Simulation summary

Calculations on the AuSn2(111) surface (space group Fm-3m) (11.6-Å-thick slab) with SevenNet-0 (machine-learned potential) yield a specific surface energy of 0.3 J/m².
With LDA, we obtain for the Sn2GePb(11-20) surface (space group P3m1) (4.5-Å-thick slab) (remark: doubtful: it includes the strain energy of another functional's geometry) a specific surface energy of 0.6 J/m².
With GGA-PBE, we obtain for the hexagonal close-packed Zn(10-10) surface (9.1-Å-thick slab) a specific surface energy of 0.7 J/m². When Zn (P63/mmc) is measured, the mean surface energy is 0.83 J/m² (at melting point).
With MACE-MPA-0 (machine-learned potential), we obtain for the HfTa2O6(100) surface (space group I4/mmm) (5.3-Å-thick slab) a specific surface energy of 1.1 J/m².
With revPBE, we obtain for the RuNiGe2(110) surface (space group P4/mmm) (8.5-Å-thick slab) (remark: doubtful: it includes the strain energy of another functional's geometry) a specific surface energy of 0.5 J/m².
Calculations on the InGaTe5(100) surface (space group I-4) (11.9-Å-thick slab) with RPBE (remark: doubtful: it includes the strain energy of another functional's geometry) yield a specific surface energy of 0.0 J/m².
With r²SCAN, we obtain for the ScMnNi2P2(010) surface (space group Pmc2_1) (20.6-Å-thick slab) (remark: doubtful: it includes the strain energy of another functional's geometry) a specific surface energy of 1.9 J/m².
With r2SCAN+rVV10, we obtain for the (010) surface of Fe2CoNi (space group Cm) (5.0 Å film) (remark: doubtful: it includes the strain energy of another functional's geometry) a specific surface energy of 2.8 J/m².
Calculations on the ordered MgTe0.25Se0.75(11-20) surface (space group R3m) (10.8-Å-thick slab) with GGA-PBEsol yield a specific surface energy of 0.4 J/m².
With GGA-PBEsol, we obtain for the CuSe(10-10) surface (space group P6_3/mmc) (10.1-Å-thick slab) a specific surface energy of 0.7 J/m².
Calculations on the CoNiGeSi(100) surface (space group P2_1) (9.2-Å-thick slab) with SevenNet-l3i5 (machine-learned potential) yield a specific surface energy of 1.0 J/m².
With GGA-PBEsol, we obtain for the ordered CdSe0.5Te0.5(11-20) surface (space group P3m1) (6.7-Å-thick slab) a specific surface energy of 0.3 J/m².
With GGA-PBEsol, we obtain for the ordered Mg0.5Hg0.5Te(11-20) surface (space group R3m) (9.2-Å-thick slab) a specific surface energy of 0.3 J/m².
With SevenNet-0 (machine-learned potential), we obtain for the beta-Cu2HgI4(101) surface (11.1-Å-thick slab) a specific surface energy of 0.1 J/m².
Calculations on the Si2CGe(11-20) surface (space group R3m) (3.6-Å-thick slab) with revPBE+D3(BJ) (remark: doubtful: it includes the strain energy of another functional's geometry) yield a specific surface energy of 1.2 J/m².
Calculations on the (110) surface of AgGaTe2 (space group I-42d) (6.7 Å film) with GGA-PBE (remark: doubtful: it includes the strain energy of another functional's geometry) yield a specific surface energy of 0.2 J/m².
With SevenNet-l3i5 (machine-learned potential), we obtain for the In3PAsSb(11-20) surface (space group P3m1) (8.7-Å-thick slab) a specific surface energy of 0.4 J/m².
Calculations on the (100) surface of monoclinic AlNbO4 (space group C2/m) (11.6 Å film) with vdW-DF-cx (remark: doubtful: it includes the strain energy of another functional's geometry) yield a specific surface energy of 1.6 J/m².
Calculations on the Li(001) surface (space group Fm-3m) (6.5-Å-thick slab) with revPBE yield a specific surface energy of 0.4 J/m².
With PET-MAD-S 1.6+D3(BJ) (machine-learned potential), we obtain for the InGaAlSb3(100) surface (space group Imm2) (6.6-Å-thick slab) a specific surface energy of 0.7 J/m².
Calculations on the (110) surface of CoNiSi2 (space group Pmm2) (8.7 Å film) with PET-OMat-S (machine-learned potential) yield a specific surface energy of 1.2 J/m².
Calculations on the GdCuAs2(100) surface (space group P4/nmm) (7.9-Å-thick slab) with GGA-PBE yield a specific surface energy of 1.0 J/m².
With r²SCAN, we obtain for the (110) surface of AlN (space group F-43m) (10.8 Å film) a specific surface energy of 2.5 J/m².
With GGA-PBE, we obtain for the CdAs2O6(11-20) surface (space group P-31m) (4.9-Å-thick slab) (remark: doubtful: it includes the strain energy of another functional's geometry) a specific surface energy of 0.7 J/m².
With PBEsol+D3(BJ), we obtain for the CaI2(001) surface (space group Pnnm) (13.7-Å-thick slab) (remark: doubtful: it includes the strain energy of another functional's geometry) a specific surface energy of 0.5 J/m².
With PBE+D3(BJ), we obtain for the LaLuO3(001) surface (space group Pnma) (11.6-Å-thick slab) (remark: doubtful: it includes the strain energy of another functional's geometry) a specific surface energy of 1.5 J/m².
With MS2, we obtain for the B2NP(11-20) surface (space group R3m) (10.2-Å-thick slab) (remark: doubtful: it includes the strain energy of another functional's geometry) a specific surface energy of 0.5 J/m².
With GGA-PBEsol, we obtain for the (100) surface of Cu2CdTiS4 (space group I-42m) (10.9 Å film) a specific surface energy of 0.8 J/m².
Calculations on the CaZn2Sb2(11-20) surface (space group P-3m1) (6.6-Å-thick slab) with GGA-PBEsol yield a specific surface energy of 0.6 J/m².
Calculations on the wurtzite AlAs(10-10) surface (6.9-Å-thick slab) with GGA-PBE (remark: doubtful: it includes the strain energy of another functional's geometry) yield a specific surface energy of 0.7 J/m².
Calculations on the tetragonal LaNbO4(001) surface (11.5-Å-thick slab) with GGA-PBE (remark: doubtful: it includes the strain energy of another functional's geometry) yield a specific surface energy of 0.6 J/m².
With LDA, we obtain for the (100) surface of Y2BiO2 (space group I4/mmm) (9.7 Å film) a specific surface energy of 1.2 J/m².